DFT results

cubic Ti-Co-Ir-Sn compound TiCoIrSn (F-43m, No. 216) by r²SCAN -> Bader partial charge averaged over Ti sites 1.47 e, Bader partial charge averaged over Co sites -0.13 e, Bader partial charge averaged over Ir sites -1.77 e, Bader partial charge averaged over Sn sites 0.43 e
BaV3O8 (P-1) by r²SCAN+U -> Bader partial charge averaged over Ba sites 1.69 e, Bader partial charge averaged over V sites 2.27 e, Bader partial charge averaged over O sites -1.06 e
cubic francium manganese chloride (Fr<sub>2</sub>MnCl<sub>6</sub>) (Fm-3m, No. 225) by r²SCAN+U+rVV10 -> Bader partial charge averaged over Fr sites 0.89 e, Bader partial charge averaged over Mn sites 1.67 e, Bader partial charge averaged over Cl sites -0.57 e
monoclinic Pd-Pt-Sn compound Pd<sub>2</sub>Pt<sub>3</sub>Sn<sub>2</sub> (C2/m, No. 12) by r²SCAN -> Bader partial charge averaged over Pd sites -0.20 e, Bader partial charge averaged over Pt sites -0.56 e, Bader partial charge averaged over Sn sites 1.04 e
triclinic C<sub>12</sub>H<sub>11</sub>NO<sub>2</sub>S (P-1, No. 2) by r²SCAN+rVV10 -> Bader partial charge averaged over C sites 0.20 e, Bader partial charge averaged over H sites 0.07 e, Bader partial charge averaged over O sites -1.15 e, Bader partial charge averaged over N sites -1.31 e, Bader partial charge averaged over S sites 0.46 e
Y5AgGa4 (P4/mmm) by r²SCAN -> Bader partial charge averaged over Y sites 1.48 e, Bader partial charge averaged over Ag sites -1.46 e, Bader partial charge averaged over Ga sites -1.48 e
tetragonal Ta-Ga compound TaGa<sub>2</sub> (I4<sub>1</sub>/amd, No. 141) by r²SCAN -> Bader partial charge averaged over Ta sites 0.80 e, Bader partial charge averaged over Ga sites -0.40 e
orthorhombic barium protactinium oxide (Ba<sub>2</sub>Pa<sub>2</sub>O<sub>7</sub>) (Imma, No. 74) by r²SCAN -> Bader partial charge averaged over Ba sites 1.61 e, Bader partial charge averaged over Pa sites 2.95 e, Bader partial charge averaged over O sites -1.30 e
Ra4NpN5 (I4) by r²SCAN -> Bader partial charge averaged over Ra sites 1.39 e, Bader partial charge averaged over Np sites 2.30 e, Bader partial charge averaged over N sites -1.57 e
tetragonal V-Cu-Zn-Al compound VCuZnAl (P4mm, No. 99) by r²SCAN -> Bader partial charge averaged over V sites 0.44 e, Bader partial charge averaged over Cu sites -0.77 e, Bader partial charge averaged over Zn sites -0.23 e, Bader partial charge averaged over Al sites 0.56 e
monoclinic barium calcium nickel fluoride (BaCaNiF<sub>7</sub>) (P2<sub>1</sub>/c, No. 14) by r²SCAN+U -> Bader partial charge averaged over Ba sites 1.76 e, Bader partial charge averaged over Ca sites 1.69 e, Bader partial charge averaged over Ni sites 1.87 e, Bader partial charge averaged over F sites -0.76 e
monoclinic strontium zinc tantalum oxide (Sr<sub>2</sub>ZnTaO<sub>6</sub>) (C2/m, No. 12) by r²SCAN -> Bader partial charge averaged over Sr sites 1.64 e, Bader partial charge averaged over Zn sites 1.49 e, Bader partial charge averaged over Ta sites 2.93 e, Bader partial charge averaged over O sites -1.28 e
monoclinic potassium cadmium iron bromide (KCdFe<sub>2</sub>Br<sub>8</sub>) (C2/m, No. 12) by r²SCAN+U+rVV10 -> Bader partial charge averaged over K sites 0.88 e, Bader partial charge averaged over Cd sites 1.10 e, Bader partial charge averaged over Fe sites 1.33 e, Bader partial charge averaged over Br sites -0.58 e
tetragonal tantalum molybdenum oxide (Ta<sub>2</sub>MoO<sub>6</sub>) (P4<sub>2</sub>/mnm, No. 136) by r²SCAN+U -> Bader partial charge averaged over Ta sites 2.96 e, Bader partial charge averaged over Mo sites 1.69 e, Bader partial charge averaged over O sites -1.27 e
Tl5MnBr8 (C2) by r²SCAN+U+rVV10 -> Bader partial charge averaged over Tl sites 0.73 e, Bader partial charge averaged over Mn sites 1.35 e, Bader partial charge averaged over Br sites -0.62 e
AgAsSe (Pnma) by r²SCAN+rVV10 -> Bader partial charge averaged over Ag sites 0.29 e, Bader partial charge averaged over As sites 0.19 e, Bader partial charge averaged over Se sites -0.47 e